First-principles data

formula	symmetry	functional	remark	result
Ca3YGa4	P4/mmm	r²SCAN	-	volume-specific absorption cross-section σ_abs/V of a small sphere in H₂O (400–700 nm) 18 μm²/μm³; volume-specific absorption cross-section σ_abs/V of a small sphere in H₂O (700–1350 nm) 6.6 μm²/μm³
orthorhombic SrGdCuTe3	Cmcm, no. 63	r²SCAN+rVV10	-	minimum Cu–Te interatomic distance 2.63 Å; minimum Gd–Te interatomic distance 3.06 Å; minimum Sr–Te interatomic distance 3.33 Å
PoF4	I41/amd	r²SCAN+SOC	-	SOC-induced valence-band spin splitting 0.00 meV; valence-band linear Rashba/Dresselhaus spin-splitting coefficient 0.00 eV Å; conduction band spin-splitting energy 0.00 meV; coefficient α of the linear-in-k spin splitting in the conduction band 0.00 eV Å
orthorhombic Yb2Ag7	Cmcm, no. 63	r²SCAN	-	modulus of elasticity in shear 30.2 GPa; Young's modulus of elasticity 80.4 GPa; transverse contraction ratio 0.33; ρ 10.1 g/cm3; bulk modulus 78.5 GPa; universal anisotropy index A^U 0.09
tetragonal SrSc4Al5	P4/mmm, no. 123	r²SCAN	-	mean atoms-in-molecules (AIM) charge on Sr 1.14 e; mean atoms-in-molecules (AIM) charge on Sc 1.30 e; mean atoms-in-molecules (AIM) charge on Al -1.27 e
Cs2TeCl4F2	I4/mmm	r²SCAN+rVV10	-	electron effective mass 0.88 mₑ
K2AuAsS4	P21/m	r²SCAN+rVV10	-	electron effective mass m_e* along the b direction 0.22 mₑ; conduction-band effective mass at 11° from [101] 0.66 mₑ; conduction-band effective mass at 10° from [10−1] 0.86 mₑ
orthorhombic ScAlSe3	Ama2, no. 40	r²SCAN+rVV10	elastically unstable	C11 94.7 GPa; C12 11.6 GPa; C13 23.6 GPa; C22 23.8 GPa; C23 5.2 GPa; C33 96.1 GPa